Calculated properties

Ag2 Li2 P2 Sr1 [R-3m, no. 166], (10-11) face, d_slab = 7.4 Å; rev-vdW-DF2; E_vac − E_VBM 3.64 eV